Simulation summary

## Mg2Co2Si [P4/mbm]
r2SCAN results
lowest ω_opt(Γ) (< 0 if imaginary): 135.1 cm^-1

## silicon diselenide [P6₃22, #182]
PBEsol results
calculated bandgap: 0.2 eV
observed: SiSe2 (phase not stated): band gap = 2.4 eV

## L10 PtCo [P4/mmm, #123], under biaxial strain of -1.5% in the (001) plane
PBEsol results
remark: doubtful
strain energy Es: 7.488 meV per atom

## scandium zinc silicide Sc₃Zn₄Si₄ [Immm, #71], uniaxial strain ∥ [010]: -3.6%
r2SCAN results
volume: 16 Å³ per atom